DFT results

* neodymium orthoferrite (NdFeO3): HSE (remark: 4f levels left out) theoretical bandgap 3.63 eV; vs measured: optical gap = 2.06 eV (orthorhombic)
* tetragonal O4 V3 (I4_1/amd, no. 141): HSE theoretical bandgap 1.44 eV
* Ba3PbPo3Te (Pm-3m): HSE (remark: without spin-orbit coupling) theoretical bandgap 1.46 eV
* orthorhombic N1 Se1 Ta1 (Pmmn, no. 59): B3LYP theoretical bandgap 1.18 eV
* monoclinic Al2 Be1 Ge1 N4 (Pc, no. 7): G0W0 with spin-orbit coupling theoretical bandgap 6.01 eV
* tetragonal Cr1 Rh1 Sn2 (P4/mmm, no. 123): r²SCAN theoretical bandgap 0.00 eV
* orthorhombic S1 Si1 (Pmna, no. 53): HSE theoretical bandgap 2.51 eV
* tetragonal Hg2 S4 Sn1 (P-42m, no. 111): G0W0 with spin-orbit coupling theoretical bandgap 1.77 eV
* orthorhombic Ga1 La1 O6 W1 (Pna2_1, no. 33): r²SCAN theoretical bandgap 3.49 eV
* rhombohedral Mo2 N5 Ti2 Zr1 (R-3m, no. 166): r²SCAN theoretical bandgap 0.00 eV
* monoclinic As5 F12 In3 (Cc, no. 9), start: HSE06: GW (G0W0@HSE06) theoretical bandgap 4.20 eV
* trigonal Mn3 Mo1 N4 (P-3m1, no. 164): r²SCAN theoretical bandgap 0.00 eV
* orthorhombic Co2 Mn1 O4 Zn1 (Pmc2_1, no. 26): r2SCAN+U theoretical bandgap 0.49 eV
* ZnGe(NH3)2(S4)S2 (I212121), start: r²SCAN: GW (G0W0@r2SCAN) theoretical bandgap 5.11 eV
* rhombohedral Al1 Fe2 O6 V1 (R3, no. 146): HSE theoretical bandgap 1.97 eV
* marcasite LiO2 (Pnnm, no. 58): HSE theoretical bandgap 2.29 eV